First-principles data

With HSE, we obtain for V_{Ga} in orthorhombic GaY3S6 (space group Cmc2_1) a transition level above valence band (+3/+1) of 0.51 eV, a transition level below conduction band (+3/+1) of 2.59 eV, a transition level above valence band (+1/-1) of 1.31 eV, a transition level below conduction band (+1/-1) of 1.79 eV, a transition level above valence band (-1/-3) of 1.64 eV and a transition level below conduction band (-1/-3) of 1.45 eV.

With r²SCAN with HSE06 band edges, we obtain for V_{Rh} in monoclinic Rh2BaSi9 (space group C2/c) (at (0, 0.57, 0.25) on a 4e lattice site) (remark: further charges may be stable) a transition level above valence band (0/-1) of 0.34 eV and a transition level below conduction band (0/-1) of 0.00 eV.